DFT results

DD-r2SCAN predicts that silicon on the carbon site adjacent to an aluminum-on-silicon substitution (SiC–AlSi) in 4H-SiC (P63mc) (on the quasi-cubic site of C and the quasi-cubic site of Si, net spin 1 μB at charge 0 and 0 μB at charge -1) (remark: the pair isn't bound at some charges; such values missed their lab check) has a vertical transition energy for radiative electron capture, initial charge state 0 of 1.44 eV, a vertical photoionisation energy for electron release from charge state -1 of 2.32 eV, a vertical optical emission energy, defect to valence band, charge -1 before capture of 1.18 eV and a Franck-Condon photoionization energy for hole release from charge 0 of 2.06 eV.